First-principles data

monolayer NbOI2 in the NbOI2-type structure, uniaxially strained by +4% along the halide-bridged axis, chain direction fixed, relaxation started from a polar structure; r²SCAN (remark: not checked against measurements); 2D stress along the metal-oxygen chain axis (positive if tensile) 0.21 N/m; 2D stress along the halogen-bridged axis (positive if tensile) 2.47 N/m